First-principles data

HSE06 hybrid DFT predicts that ZnAl2S4 [Fd-3m] has a calculated smallest direct gap of 3.47 eV.
r2SCAN meta-GGA predicts that the (010) surface plane of orthorhombic Hf2Ru5Ga2 [Cmcm] has an E_surf of 2.23 J/m^2.
r2SCAN meta-GGA gives rhombohedral Ni2IrPt [R-3m] a density ρ of 16.12 g/cc, an energy relative to competing phases of 40 meV per atom, a cohesive energy Ec of 5.57 eV/atom and a N(EF) of 0.77 per eV per atom.
r2SCAN meta-GGA gives rhombohedral Li2BiNbO6 [R3] a ΔHf of -2.04 eV/atom.
r2SCAN meta-GGA predicts that hexagonal Hf2TaW3 [P63/mmc] has a modulus of rigidity of 75 GPa and an elastic modulus (E) of 202 GPa.
r2SCAN+rVV10 predicts that the (01-1) surface plane of triclinic TlBi15O8F32 [P1] has an E_surf of 0.55 J/m^2.
r2SCAN+rVV10 gives monoclinic Mg3CdIn8S16 [P2/m] a total magnetic moment per atom of 0.00 μ_B/atom.
r2SCAN meta-GGA predicts that tetragonal Mn4Co5Sb4 [I4/m] has an average volume per atom of 17.5 Å^3/atom.